At the r²SCAN level, a (112)-oriented surface of NiCu$_3$ in Cmmm, no. 65 shows an E$_{surf}$ of 1.81 J/m^2.
According to r²SCAN, a (110)-oriented surface of ordered GaSb$_{0.125}$P$_{0.875}$ in F$\bar{4}$3m, no. 216 has an E$_{surf}$ of 0.78 J/m^2.
According to r²SCAN, the (111) surface of Na2Te in Fm-3m has an E$_{surf}$ of 0.22 J/m^2.
According to r²SCAN, a (010)-oriented surface of ordered MgSe$_{0.5}$S$_{0.5}$ in Pna2$_1$, no. 33 has an E$_{surf}$ of 0.57 J/m^2.
According to r²SCAN, a (11$\bar{2}$6)-oriented surface of MoF$_3$ in R$\bar{3}$c, no. 167 (remark: may be polar) has an E$_{surf}$ of 0.98 J/m^2.
According to r²SCAN, a (10$\bar{1}$1)-oriented surface of GdCo$_3$B$_2$ in P6/mmm, no. 191 has an E$_{surf}$ of 2.20 J/m^2.
At the r²SCAN+rVV10 level, a (10$\bar{1}$2)-oriented surface of La$_2$Ni$_2$Te in P$\bar{6}$m2, no. 187 (without spin polarization) shows an E$_{surf}$ of 0.95 J/m^2.
At the r²SCAN level, a (110)-oriented surface of Heusler Fe$_2$TiGa shows an E$_{surf}$ of 1.79 J/m^2.
According to r²SCAN, a (10$\bar{1}$3)-oriented surface of CaAuP in P6$_3$/mmc, no. 194 has an E$_{surf}$ of 0.89 J/m^2.
At the r²SCAN level, the (100) surface of CuInSiS4 in I-4 shows an E$_{surf}$ of 0.47 J/m^2.
According to r²SCAN+rVV10, a (11$\bar{2}$8)-oriented surface of Sr$_3$SbBO$_3$ in P6$_3$/mmc, no. 194 has an E$_{surf}$ of 0.96 J/m^2.
According to r²SCAN, the (023) surface of Zr4TlC2 in Cmcm has an E$_{surf}$ of 1.72 J/m^2.